Calculations on a (101) slab of Au$_{2}$PtMg$_{3}$ (P4/mmm) (9.1 Å thick) with PET-OMAD-S (machine-learned potential) yield a surface energy of 1.26 J/m2.